Calculated properties

ωB97M-V/SMD//B3LYP-D4 with 12 explicit outer waters plus a DLPNO-CCSD(T) correction found without them gives the reaction [Rh(NH3)3(H2O)3]³⁺ + NH3 ⇌ [Rh(NH3)4(H2O)2]³⁺ + H2O in aqueous solution (remark: the same calculation in ωB97M-V/SMD missed its lab check; the method's mean absolute error on like measurements is 2.3 log units) a log K for binding at 25 °C of 10.8.

ωB97M-V/SMD//B3LYP-D4 with no outer waters predicts that [Mn(H2O)6]³⁺(aq) + C4H4O6²⁻(aq) ⇌ [Mn(C4H4O6)(H2O)4]⁺(aq) + 2 H2O (ligand, in any protonation state: L-tartrate) (remark: this method missed its lab check; the method's mean absolute error on like measurements is 9.3 log units) has a log K for binding at 25 °C of 29.6 and a standard free energy of reaction (ΔG°_r, 25 °C) of -168.9 kJ/mol.

ωB97M-V/C-PCM//B3LYP-D4 with no outer waters predicts that the aqueous equilibrium [Co(C2H4NO2)2(H2O)2] + C2H4NO2⁻ ⇌ [Co(C2H4NO2)3]⁻ + 2 H2O (ligand, in any protonation state: glycinate) (remark: the same calculation in ωB97M-V/SMD missed its lab check) has a log K for binding at 25 °C of 11.4.